compound, space group, method, result
Pd6SbTe2, I4mm, r2SCAN, elastic stiffness constant C11 134 GPa; elastic stiffness constant C12 67.1 GPa; elastic stiffness constant C13 92.3 GPa; elastic stiffness constant C33 149 GPa; elastic stiffness constant C44 28.2 GPa; elastic stiffness constant C66 18.9 GPa
K2Cd(SeCN)4·2H2O, C2/c, r²SCAN+rVV10, elastic stiffness constant C44 5.2 GPa; elastic stiffness constant C55 4.6 GPa; elastic stiffness constant C66 9.5 GPa; elastic stiffness constant C15 -2.0 GPa; elastic stiffness constant C25 0.4 GPa; elastic stiffness constant C35 1.4 GPa
Sr2PdPt, "P2_1/m, no. 11", r2SCAN, elastic stiffness constant C46 1.1 GPa
SrLaCuSe2S, "Cmcm, no. 63", r²SCAN+rVV10, elastic stiffness constant C44 13.9 GPa; elastic stiffness constant C55 33.8 GPa; elastic stiffness constant C66 39.8 GPa